{"formula": "FeBC(10-10) slab", "sg": "P63mc", "case": "7.1 Å thick layer", "xc": "DFT-PBE", "density of states within about 0.2 eV of the Fermi energy [states/eV per atom]": 0.549, "spin polarization near EF [%]": -43.21, "largest single-site spin moment (m_max) [Bohr magnetons]": 2.624}
{"formula": "NbS (niobium(II) sulfide)", "sg": "P-6m2", "case": "(11-20) slab, 8.2 Å thick layer", "xc": "DFT-PBEsol", "density of states within about 0.2 eV of the Fermi energy [states/eV per atom]": 0.803}
{"formula": "HfRu", "case": "(110) film, about 11 Å thick", "xc": "DFT-r2SCAN", "density of states within about 0.2 eV of the Fermi energy [states/eV per atom]": 0.537}
{"formula": "Zr2CN", "sg": "R-3m", "case": "(10-10) surface, 5.6 Å film", "xc": "DFT (LDA)", "density of states within about 0.2 eV of the Fermi energy [states/eV per atom]": 0.607}
{"formula": "β-niobium subnitride(10-10) slab", "case": "13.7 Å thick layer", "xc": "revPBE", "density of states within about 0.2 eV of the Fermi energy [states/eV per atom]": 0.626}
{"formula": "MnCo2", "sg": "P-3m1", "xc": "DFT (LDA)", "density of states within about 0.2 eV of the Fermi energy [states/eV per atom]": 1.475, "mean carrier speed at the Fermi energy [10⁵ m/s]": 2.975}
{"formula": "CuO (copper monoxide)", "sg": "P42/mmc", "case": "(101) slab, 12.6 Å thick layer", "xc": "DFT-r2SCAN", "density of states within about 0.2 eV of the Fermi energy [states/eV per atom]": 0.583}
{"formula": "rock-salt indium mononitride(001) slab", "sg": "Fm-3m", "case": "14.0 Å thick layer", "xc": "optB88-vdW", "density of states within about 0.2 eV of the Fermi energy [states/eV per atom]": 0.271}
{"formula": "PdAg3(11-20) slab", "sg": "P-6m2", "case": "5.6 Å thick layer", "xc": "DFT-PBEsol", "remark": "doubtful", "density of states within about 0.2 eV of the Fermi energy [states/eV per atom]": 0.438}
{"formula": "TiSSe", "sg": "P63mc", "xc": "r2SCAN+rVV10", "remark": "doubtful", "density of states within about 0.2 eV of the Fermi energy [states/eV per atom]": 0.135}
{"formula": "FeNiB2", "sg": "Pmn21", "case": "(100) surface, 9.2 Å film", "xc": "DFT-PBEsol", "remark": "doubtful", "density of states within about 0.2 eV of the Fermi energy [states/eV per atom]": 0.499}
{"formula": "FeB-type titanium monosilicide(100) slab", "case": "16.3 Å thick layer", "xc": "DFT-PBE", "density of states within about 0.2 eV of the Fermi energy [states/eV per atom]": 0.525}
{"formula": "Sc2VN3", "case": "(10-10) film, ~8 Å thick ({211} of the parent cubic lattice), outermost Sc replaced by Lu", "xc": "rev-vdW-DF2", "density of states within about 0.2 eV of the Fermi energy [states/eV per atom]": 0.401, "spin polarization near EF [%]": 36.05, "largest single-site spin moment (m_max) [Bohr magnetons]": 0.264}
{"formula": "IrCo2", "sg": "C2/c", "xc": "DFT-PBEsol", "density of states within about 0.2 eV of the Fermi energy [states/eV per atom]": 1.345, "spin polarization near EF [%]": 0.17, "largest single-site spin moment (m_max) [Bohr magnetons]": 1.539}
{"formula": "rutile CrO2", "sg": "P42/mnm", "case": "(100) surface, 11.0 Å film", "xc": "DFT-PBEsol", "density of states within about 0.2 eV of the Fermi energy [states/eV per atom]": 0.341, "spin polarization near EF [%]": 99.99, "largest single-site spin moment (m_max) [Bohr magnetons]": 1.723}
{"formula": "NiPdGe2(100) slab", "sg": "Pmn21", "case": "7.0 Å thick layer", "xc": "DFT-r2SCAN", "density of states within about 0.2 eV of the Fermi energy [states/eV per atom]": 0.430}